formula & case & functional & remark & transition level ε(0/−1) measured from the VBM [eV] & transition level ε(0/−1) measured down from the CBM [eV] \\
\hline
magnesite (magnesium carbonate) & substitutional nitrogen impurity at the oxygen site ($\mathrm{N_{O}}$) & r2SCAN with HSE06 band edges & further charges may be stable & 3.58 & 3.58 \\